First-principles data

Compound  Space group  Case  Theory  Result
MoMn2P12 (310) surface  C2/c  nonmagnetic calculation  r2SCAN  specific surface energy 1.50 J/m²
MgMn2S4 (001) surface  I4_1/amd  -  r2SCAN  specific surface energy 0.43 J/m²
Ti2CuSi4 (131) surface  Cmcm  -  r2SCAN  specific surface energy 1.83 J/m²
Ta3Pd7Au2 (118) surface  I4/mmm  -  r2SCAN  WF 4.69 eV
Ge2Se3  R-3m  -  r²SCAN+rVV10  E_form -0.20 eV atom⁻¹
MgCoO2  P2_1/m  -  PBEsol+DMFT at 600 K, paramagnetic  maximum instantaneous local moment along a single axis (DMFT) 2.90 μB; maximum persistent local magnetic moment along one axis in the paramagnetic state (DMFT) 2.87 μB; theoretical energy gap of the paramagnetic state from dynamical mean-field theory 4.2 eV
SrV3O9  C222_1  -  r²SCAN+U  E_form -2.36 eV atom⁻¹
cubic perovskite BaNbO3  -  -  r²SCAN+DMFT at 600 K  percentage of magnetic-ion-derived states at the poorer edge of the DMFT gap E_g, reported as 0 if E_g is zero or set by a wide band 0.00 %
Ti6GeN (12-32) surface  R-3m  -  r2SCAN  specific surface energy 2.12 J/m²
MgCuAs (113) surface  P4/nmm  -  r2SCAN  specific surface energy 0.76 J/m²
Y2CuSe  R-3m  -  r2SCAN  shear modulus μ 35 GPa; Young's modulus 90 GPa
La2Ru (110) surface  Pnma  -  r2SCAN  WF 2.68 eV